DFT results

Crystal  Symmetry  Case  Theory  Calculated band gap Eg [eV]
TiVBr6 (titanium vanadium bromide)  #162  -  HISS  1.84
ZrNiCuSi2  I-4m2  +1.2% uniaxial strain along [100]  HSE06  0.00
AgCd2InS2Se2  #42  -  HSE06  1.47
HfSeH2  R-3m  -3% biaxial strain in the (0001) plane  HSE06+D3  0.96
beta-oxalic acid  -  at 3 gigapascals  DD-PBE0  6.99
ZnSiN2 (zinc silicon nitride)  #156  +1.5% axial strain along [11-20] at fixed cross-section  HSE06  1.95
P2Sc3Se  #71  -  HSE06  0.00
ScCu2Al3  P6/mmm  -  HSE03  0.00
CsF5RbSb  #38  -  HSE06  6.08
TiIrZnAl intermetallic  #216  -  rSCAN  0.39
CuGeInS4  #82  -  HSE06  2.41
HfThCl8 (hafnium thorium chloride)  #119  -  DD-RSH-CAM  5.79